DFT results

When H2 on the (110) surface of molybdenum precovered with 5.3 chlorine atoms per nm² (1.12 nm² cell) is calculated with RPBE//rev-vdW-DF2 (remark: the same calculation in rev-vdW-DF2 missed its lab check on clean surfaces; it may split as it lands), the change in adsorption energy relative to the clean surface (positive = weaker binding) is 0.34 eV.
When NH2 adsorbed on Ru(0001) precovered with 0.6 cymene per nm² (1.59 nm² cell, cymene: p-cymene) is calculated with RPBE//rev-vdW-DF2 (remark: the same calculation in rev-vdW-DF2 missed its lab check on clean surfaces; the clean surface's cell may differ in width), the change in adsorption energy relative to the clean surface (positive = weaker binding) is 0.07 eV.